Formula, System, Functional, Remark, Harmonic Gibbs free energy of adsorption at 10 Pa and 200 °C [eV], Harmonic Gibbs free energy of adsorption at 10 Pa and 300 °C [eV], Harmonic Gibbs free energy of adsorption at 10 Pa and 400 °C [eV]
cyclo[CH(CH2CH3)CH2CH2CH2CH2] adsorbed on Mo(110), -, optB88-vdW//rev-vdW-DF2, the same calculation in rev-vdW-DF2 missed its lab check on binding energies, 0.33, 0.59, 0.84
Co(iPr-dad)2 adsorbed on Co/Si-terminated CoSi(100), "iPr-dad: 1,4-diisopropyl-1,4-diazabutadiene", r2SCAN+rVV10//rev-vdW-DF2, "the same calculation in rev-vdW-DF2 missed its lab check on binding energies; the energy of spin polarization is rev-vdW-DF2's; an adsorbed state has a lower form, perhaps behind a barrier; the slab's lower magnetic state isn't used", -0.29, 0.09, 0.47
AlClI2 adsorbed on Al/Ni-terminated NiAl(110), -, optB88-vdW//rev-vdW-DF2, "the same calculation in rev-vdW-DF2 missed its lab check on binding energies; a pose with a barely broken bond is lower; some starts fell apart, so it may be short-lived", -0.61, -0.34, -0.08
CH3CH2CH2CH3 adsorbed on the (110) facet of tetragonal-phase MoSi2 terminated by molybdenum and silicon, -, rev-vdW-DF2, this method missed its lab check on binding energies, 0.61, 0.85, 1.09
Ti(N(CH3)2)3Cp adsorbed on Si-terminated C49-TiSi2(021) (axes a < c < b), -, optB88-vdW//rev-vdW-DF2, the same calculation in rev-vdW-DF2 missed its lab check on binding energies, 0.35, 0.68, 1.02
WCl4 adsorbed on the W (110) facet, -, rev-vdW-DF2, this method missed its lab check on binding energies, -3.96, -3.67, -3.37
cyclo[C(CH2CH3)CH2CH2CH2CH](ads) on Ru(10-11), -, optB88-vdW//rev-vdW-DF2, the same calculation in rev-vdW-DF2 missed its lab check on binding energies, -0.38, -0.09, 0.19
Al(CH3)2I adsorbed on the Cu (111) facet, -, RPBE//rev-vdW-DF2, the same calculation in rev-vdW-DF2 missed its lab check on binding energies, 0.82, 1.08, 1.34
CpH adsorbed on Ni-terminated δ-Ni2Si(100) (axes b < a < c), -, optB88-vdW//rev-vdW-DF2, the same calculation in rev-vdW-DF2 missed its lab check on binding energies, -0.69, -0.41, -0.14
HMe-amd adsorbed on Al-terminated RuAl(100), "HMe-amd: N,N'-dimethylacetamidine", optB88-vdW//rev-vdW-DF2, the same calculation in rev-vdW-DF2 missed its lab check on binding energies, -0.54, -0.22, 0.10
SiF3I adsorbed on Si-terminated CoSi2(111), -, r2SCAN+rVV10//rev-vdW-DF2, the same calculation in rev-vdW-DF2 missed its lab check on binding energies, 0.87, 1.11, 1.34
RhCl3 adsorbed on the Rh (211) facet, -, rev-vdW-DF2, "this method missed its lab check on binding energies; some starts fell apart, so it may be short-lived", -4.78, -4.49, -4.21
CH2NH adsorbed on the Ir (111) facet, -, RPBE//rev-vdW-DF2, the same calculation in rev-vdW-DF2 missed its lab check on binding energies, 0.40, 0.68, 0.95
"SiHI3 adsorption on Si-terminated MnP-type RhSi(011), axes ordered b < a < c", -, r2SCAN+rVV10//rev-vdW-DF2, "the same calculation in rev-vdW-DF2 missed its lab check on binding energies; some starts fell apart, so it may be short-lived", 0.40, 0.66, 0.93
N2 adsorbed on the Co (0001) facet, -, rev-vdW-DF2, this method missed its lab check on binding energies, 0.51, 0.73, 0.95
AlH2(N(CH3)2)/IrAl(110) (Al/Ir termination), -, rev-vdW-DF2, this method missed its lab check on binding energies; a bond is so stretched that an adsorbate may be little more than its pieces, -2.38, -2.13, -1.89
adsorbed RuI3 on the Ru/Si-terminated (110) surface of CsCl-type RuSi, -, r2SCAN+rVV10//rev-vdW-DF2, the same calculation in rev-vdW-DF2 missed its lab check on binding energies, -3.89, -3.57, -3.26
RhCp(CO)2 adsorbed on Al/Rh-terminated RhAl(110), -, rev-vdW-DF2, this method missed its lab check on binding energies, -1.20, -0.90, -0.61